Calculated properties

crystal; symmetry; functional; result; experiment
Li2PbGeSe2S2; C2; r2SCAN; E_f -0.90 eV per atom; -
Cr2GeC MAX phase; P63/mmc, hexagonal; r2SCAN; "Drude plasma frequency 3.44 eV; rms Fermi velocity ⟨v_F²⟩^(1/2) 2.74 ×10⁵ m/s; product of resistivity and mean free path 13.4 ×10⁻¹⁶ Ω m²; smallest intraband plasma frequency 3.06 eV; maximum plasma frequency 3.61 eV; figure of merit ρλ along the optimal transport axis 11.3 ×10⁻¹⁶ Ω m²"; -
Sc4HfZr3N8; R-3m, rhombohedral; r2SCAN; E_f -2.10 eV per atom; -
Ca2MnWO6; R3, rhombohedral; r2SCAN+U; "∂E_g/∂p -61.6 meV/GPa; calculated ∂E_g/∂(ln V) 7.22 eV; calculated hydrostatic deformation potential of the lowest direct gap (dE/d ln V) 6.92 eV; normalized volume derivative of the magnetic moment, (V/M)(dM/dV) 0.11; hydrostatic bulk modulus 117 GPa"; -
MgTe; Cmcm; r2SCAN+rVV10; "in-plane electron effective mass 0.35 m0; conduction-band density-of-states effective mass 0.75 m0; N_c at 300 K 1.6e+19 cm⁻³; energy distance from the lowest conduction band to the next 0.10 eV; hole mass 0.85 m0; in-plane hole mass 1.3 m0"; -
Cs2TlFeF6; Fm-3m; r2SCAN+U; maximum local spin magnetic moment μ_spin within a sphere 4.08 μB; -
Y2MoO6; P42/mnm; r2SCAN shifted to the HSE06 gap; "direct absorption onset at α = 1 μm⁻¹ 3.66 eV; calculated excess of the optical onset over the energy gap 0.39 eV; direct absorption onset at α = 10 μm⁻¹ 3.81 eV; 589 nm absorption coefficient due to k-conserving transitions 0.00 per μm; ideal solar cell efficiency η (thickness L = 0.5 μm, direct absorption) 0.8 %"; -
CaMgO2; Pmmn, orthorhombic; r2SCAN; "a-axis electron effective mass 0.59 m0; effective electron mass in the b direction 0.69 m0; m_e*[001] 1.2 m0"; -
TlCeP2S6; P21/c, monoclinic; r2SCAN; "nearest-neighbour bond length d(P–S) 2.00 angstrom; nearest-neighbour bond length d(Ce–S) 2.99 angstrom; nearest-neighbour bond length d(Tl–S) 3.24 angstrom"; -
CaNpZrO6; P-31c, trigonal; r2SCAN; hole effective mass along c 49 m0; -
Sc6Ga2CN; Fm-3m, cubic; r2SCAN; "Sc 3d partial density of states at the Fermi level per eV per Sc atom 0.56; Ga 4s partial density of states at the Fermi level per eV per Ga atom 0.001; Ga 4p partial density of states at the Fermi level per eV per Ga atom 0.008; C 2p partial density of states at the Fermi level per eV per C atom 0.020; N 2p partial density of states at the Fermi level per eV per N atom 0.015"; -
C4S6; P21/c, monoclinic; r2SCAN+rVV10 shifted to the HSE06 gap; "calculated excess of the optical onset over the energy gap 0.13 eV; direct absorption onset at α = 10 μm⁻¹ 2.59 eV; 589 nm absorption coefficient due to k-conserving transitions 0.00 per μm; ideal solar cell efficiency η (thickness L = 0.5 μm, direct absorption) 13.0 %"; -
BaNiIr2; R3m, rhombohedral; r2SCAN; "Ba 5d partial density of states at the Fermi level per eV per Ba atom 0.081; Ni 3d partial density of states at the Fermi level per eV per Ni atom 1.28; Ir 5d partial density of states at the Fermi level per eV per Ir atom 0.53"; -
CoC2O4·2H2O; C2/c; r2SCAN+U+rVV10; conduction-band effective mass 4.90 m0; -
AgCO2N6; P2/c, monoclinic; r2SCAN; "nearest-neighbour bond length d(O–N) 1.24 angstrom; minimum N–N interatomic distance 1.29 angstrom; nearest-neighbour bond length d(C–N) 1.32 angstrom; nearest-neighbour bond length d(Ag–N) 2.21 angstrom"; -
CaCu3O4; Cmmm, orthorhombic; r2SCAN shifted to the HSE06 gap; "static refractive index n(0) 2.32; clamped-ion dielectric permittivity ε(∞) 5.40; refractive index at a wavelength of 589 nm 2.50; Δn (long-wavelength limit) 0.746; birefringence at 589 nm 0.970; Abbe number 9.1"; -
VMo2Rh3; Cmmm; r2SCAN; "interband imaginary permittivity ε″ at 3 eV 27; interband imaginary permittivity ε″ at 5 eV 9.7"; -
MgRh3Ga2; P4/mmm; r2SCAN; "unscreened Drude plasma frequency ħω_p 4.90 eV; lowest of the three principal unscreened plasma energies 4.32 eV; energy of the lowest plasmon mode 18.89 eV; solar energy absorption of an opaque layer 45 %; daylight transmission at 10 nm thickness 26 %; width of the hyperbolic region 0.00 eV"; -
SrCaCrF7; Pnma, orthorhombic; r2SCAN+U; "B/G 2.48; longitudinal wave velocity 5.39 km s⁻¹; transverse speed of sound 2.76 km s⁻¹; Debye sound velocity v_D 3.09 km s⁻¹; Debye characteristic temperature 380 K; minimum lattice contribution to the thermal conductivity 1.0 W/mK"; -
wurtzite GaSb; P63mc; r2SCAN+rVV10; "electron mass m* in the basal (ab) plane 0.086 m0; m_e*[001] 0.97 m0"; GaSb (phase not stated): electron mass = 0.042 m_e (averaged effective mass)
PbC12N4H10Cl2; P-1, triclinic; r2SCAN+rVV10; "number of 2p electrons per nitrogen atom in filled states 3.4; band center ε_2p − E_VBM of occupied N states -4.09 eV; number of 1s electrons per hydrogen atom in filled states 0.7; band center ε_1s − E_VBM of occupied H states -6.18 eV; number of 3p electrons per chlorine atom in filled states 5.5; band center ε_3p − E_VBM of occupied Cl states -1.82 eV"; -
Ti3CrIr2; P4/mmm, tetragonal; r2SCAN; "resistivity × MFP, worst axis 33.7 ×10⁻¹⁶ Ω m²; current spin polarization -26 %"; -
ScZrAg; Cmcm; r2SCAN; "shear elastic modulus 28.3 GPa; modulus of elasticity in tension 76.4 GPa; Poisson ratio (ν) 0.35; D_calc 6.41 g/cm3; hydrostatic bulk modulus 85.3 GPa; elastic anisotropy (universal index) 0.90"; -
AgMn2Se4; P2/m, monoclinic; r2SCAN; magnetic moment on the silver atom -0.06 μB; -